Computed values

HfSe2 in R-3m, sheet, 4 layers
functional: HSE06+D3
ionisation energy: 6.07 eV

orthorhombic Y₇PbN₈ (yttrium lead nitride) in Fmmm, no. 69, small pair separation
functional: LDA
remark: doubtful: it includes the strain energy of another functional's geometry
defect pairing energy (negative when pairing is favourable): -0.094 eV

wurtzite-kesterite ZnAg₂SiS₄, substitutional In impurity at the Zn site (In(Zn)), 1 in every 4 substituted
functional: HLE16
total magnetic moment per cell: 0.997 Bohr magnetons
largest on-site spin moment: 0.342 Bohr magnetons

alpha-tin, substitutional Nb impurity (Nb(Sn)), dopant: Nb, 12.5%
functional: WC
mean density of states in a window of roughly ±0.4 eV centred on EF: 0.588 states/eV per atom

(1 0 0)-oriented tetragonal Ni₆SiS₂ surface in I4mm, no. 107, film 6.9 angstroms in thickness
functional: GGA-PBEsol
E_vac − EF: 4.81 eV

orthorhombic BaSrSi (barium strontium silicide) in Pnma, no. 62, substitutional Y impurity at the Ba site (Y(Ba)), 1 in every 8 substituted
functional: GGA-PBEsol
remark: doubtful
total magnetic moment per cell: 0.319 Bohr magnetons
largest on-site spin moment: 0.037 Bohr magnetons

In3Al2PSb4 in R3m, (11-20) surface, 6.6 Å film
functional: HSE12s
electron affinity (EA): 4.50 eV

VNbO4 in Cmm2, (010) surface, 10.0 Å film
functional: HSE
magnetic moment: 0.30 Bohr magnetons per atom

monoclinic VAlO₃ (vanadium aluminum oxide) in P2₁/m, no. 11, (1 0 0) slab, film 9.8 angstroms in thickness
functional: HISS
remark: not the ground state
magnetic moment: 0.40 Bohr magnetons per atom

hexagonal Ca₅Mg intermetallic in P6̄2m, no. 189, neutral missing Mg atom (V(Mg)), 36-site supercell, μ_Ca at the Ca-rich limit
functional: r2SCAN+D3(BJ)-ATM
remark: doubtful: it includes the strain energy of another functional's geometry
energy of formation: 1.42 eV

orthorhombic Pt₅Pd₄ intermetallic in Immm, no. 71
functional: EAM (force field)
B0: 268 GPa

monoclinic HfGe₃Si₂N₈ in C2/m, no. 12, substitutional As impurity at the N site (As(N)) (next to 1 Ge, 1 Hf and 2 Si), 1 in every 16 substituted
functional: HSE
remark: doubtful: it includes the strain energy of another functional's geometry
substitution energy: 3.81 eV